Computed values

Calculations on a slab model of the orthorhombic Pca21 HfO₂ (100) surface (free-standing, 6 cation layers) (polar axis c, 1×2 cell, bare, doped with 1 Si for Hf per 51 Å² cell, dopants in the second cation layer) with one-shot HSE06 on r2SCAN+rVV10 orbitals and geometries (remark: not checked against measurements; the doped film is only metastable) yield an energy to dissolve Si, consuming low cristobalite and producing monoclinic HfO₂ of 0.479 eV per Si.
With r2SCAN+rVV10, we obtain for a free-standing (101) film of 6 cation layers cut from tetragonal (P42/nmc) Hf0.5Zr0.5O2 (indexed on a 3.6 × 3.6 × 5.2 Å cell, Hf and Zr in alternate planes, bare, doped with 1 Si for Hf per 45 Å² cell, dopants in the middle layers) (remark: not checked against measurements) an energy to dissolve Si, consuming low cristobalite and producing monoclinic HfO₂ of 0.725 eV per Si and a magnitude of the change in the vacuum-level step ΔE_vac due to doping of 0.08 eV.
With r2SCAN+rVV10, we obtain for a slab model of the orthorhombic Pca21 ZrO₂ (100) surface (free-standing, 6 cation layers) (polar axis c, 1×2 cell, bare, doped with 1 Si for Zr per 51 Å² cell, dopants in the middle layers) (remark: not checked against measurements; includes the doped film's leaving its phase) an energy to dissolve Si, consuming low cristobalite and producing monoclinic ZrO₂ of 0.092 eV per Si and a magnitude of the change in the vacuum-level step ΔE_vac due to doping of 0.03 eV.